Crystal  Symmetry  System  Theory  Remark  Result
Sc2InSe  R-3m  -  HSE06 hybrid DFT  -  density of electronic states g(E) within roughly 0.4 eV on either side of the Fermi level 0.403 states/eV per atom
Ni3Ti-type TiPt3  -  In replacing Ti (In_Ti) (site 1 of 2), 1 of 8 replaced  r2SCAN meta-GGA  doubtful: the average over energy may be far from the value at the Fermi level itself, and can even change the other way  density of electronic states g(E) within roughly 0.4 eV on either side of the Fermi level 0.468 states/eV per atom
CrCoP  Pnma  Te replacing P (Te_P), 1 of 8 replaced  r²SCAN-L  -  density of electronic states g(E) within roughly 0.4 eV on either side of the Fermi level 0.848 states/eV per atom; spin polarization P close to the Fermi level 42.03 %; M_tot per cell 17.22 μ_B; highest spin magnetic moment among all atomic sites 2.114 μ_B
LiCo6Ge6  P-31m  -  HSE03  -  density of electronic states g(E) within roughly 0.4 eV on either side of the Fermi level 0.286 states/eV per atom
Ti4C2AsP  P-6m2  neutral C antisite on the As site (C_As), supercell of 32 atoms  r²SCAN+D3(BJ)  -  density of electronic states g(E) within roughly 0.4 eV on either side of the Fermi level 0.506 states/eV per atom
Sr2MgIr4Sb3  P-4m2  neutral Sr-site vacancy (V_Sr), supercell of 30 atoms  HSE06 hybrid DFT  -  density of electronic states g(E) within roughly 0.4 eV on either side of the Fermi level 0.387 states/eV per atom
YCu3O4  Pm-3n  -  MS0  -  density of electronic states g(E) within roughly 0.4 eV on either side of the Fermi level 0.383 states/eV per atom
WMoSiGe3  Amm2  -  WC  -  density of electronic states g(E) within roughly 0.4 eV on either side of the Fermi level 0.225 states/eV per atom